Calculated properties

| Crystal | Space group | Method | Result |
|---|---|---|---|
| monoclinic intermetallic Y4Ni11In20 | No. 12 | r2SCAN meta-GGA | n(Y 4d) per atom summed over filled states 2.3; band center ε_4d − EF of occupied Y states -2.36 eV; n(Ni 3d) per atom summed over filled states 8.9; band center ε_3d − EF of occupied Ni states -1.65 eV; n(In 5s) per atom summed over filled states 1.1; band center ε_5s − EF of occupied In states -5.94 eV |
| tetragonal ordered Cr2Ga0.5Al0.5 | No. 123 | r2SCAN meta-GGA | n(Cr 3d) per atom summed over filled states 5.1; band center ε_3d − EF of occupied Cr states -2.59 eV; n(Ga 4s) per atom summed over filled states 1.1; band center ε_4s − EF of occupied Ga states -7.71 eV; n(Ga 4p) per atom summed over filled states 2.4; band center ε_4p − EF of occupied Ga states -3.93 eV |
| Na2CoTeO6 | Cc | r2SCAN+U | n(Co 3d) per atom summed over filled states 6.9; centroid of the occupied Co 3d PDOS (E_VBM = 0) -3.13 eV; n(Te 5s) per atom summed over filled states 0.7; centroid of the occupied Te 5s PDOS (E_VBM = 0) -9.10 eV; n(Te 5p) per atom summed over filled states 1.2; centroid of the occupied Te 5p PDOS (E_VBM = 0) -5.07 eV |
| cubic gadolinium iridate (Gd2Ir2O7) | No. 227 | r2SCAN meta-GGA | n(O 2p) per atom summed over filled states 4.9; band center ε_2p − EF of occupied O states -4.45 eV |
| ZnCrTi(PO4)3 | R3c | r2SCAN+U | n(P 3p) per atom summed over filled states 1.0; centroid of the occupied P 3p PDOS (E_VBM = 0) -6.06 eV; n(O 2p) per atom summed over filled states 5.0; centroid of the occupied O 2p PDOS (E_VBM = 0) -3.85 eV |
| tetragonal Ba2BiGe3Zn4 | No. 115 | r2SCAN meta-GGA | n(Ge 4p) per atom summed over filled states 3.9; band center ε_4p − EF of occupied Ge states -2.50 eV; n(Bi 6s) per atom summed over filled states 1.9; band center ε_6s − EF of occupied Bi states -11.28 eV; n(Bi 6p) per atom summed over filled states 4.0; band center ε_6p − EF of occupied Bi states -3.25 eV |
| orthorhombic TlLa2AgS4 (thallium lanthanum silver sulfide) | No. 63 | r2SCAN+rVV10 | n(Tl 6s) per atom summed over filled states 1.9; centroid of the occupied Tl 6s PDOS (E_VBM = 0) -4.24 eV; n(Tl 6p) per atom summed over filled states 0.9; n(Ag 4d) per atom summed over filled states 9.8; centroid of the occupied Ag 4d PDOS (E_VBM = 0) -3.74 eV; n(La 5d) per atom summed over filled states 1.8 |
| orthorhombic intermetallic Y3RuIn2 | No. 65 | r2SCAN meta-GGA | n(Y 4d) per atom summed over filled states 2.1; band center ε_4d − EF of occupied Y states -2.05 eV; n(Ru 4d) per atom summed over filled states 7.4; band center ε_4d − EF of occupied Ru states -1.89 eV; n(In 5s) per atom summed over filled states 1.1; band center ε_5s − EF of occupied In states -5.92 eV |